DFT results

Task: estimate the PBE result for Co4 Ni1 Rh2 (Imm2).
Answer: density of states within about 0.2 eV of the Fermi level 1.325 states/eV per atom, spin polarisation near the Fermi level -32.68 % and largest spin moment on one atom 1.832 μB

Task: estimate the WC result for a (110)-oriented Ni1 Si1 Ta1 surface (F-43m) (6.0 Å film).
Answer: work function 4.50 eV

Q: What does PBEsol give for a (10-10)-oriented N2 Ti1 W1 surface (P-3m1) (4.9 Å film) (remark: doubtful: it includes the strain energy of another functional's geometry)?
A: The surface energy is 2.20 J/m².

Q: What does LDA give for alpha-Bi2Se3?
A: The elastic constant C44 is 40.28 GPa and the Poisson's ratio (Hill average) is 0.264.

Q: What does RPBE give for a (010)-oriented Ge1 O6 Se2 surface (P21/c) (7.0 Å film)?
A: The ionization energy is 7.17 eV.

Q: What does r²SCAN give for Cd2 Hg2 Te5 Zn1 (R3m)?
A: The lattice constant a is 4.577 Å and the lattice constant c is 56.23 Å.

Experimentally, bulk S3 Ti1 (P21/m) has a band gap of 1.3 eV.
Task: estimate the LDA result for an atomically thin sheet of S3 Ti1 (P21/m) (2 layers).
Answer: calculated smallest direct gap 0.170 eV

Task: estimate the PET-OMat-S (machine-learned potential) result for Ru2Co3Rh (P3m1).
Answer: volume 12.6 Å³ per atom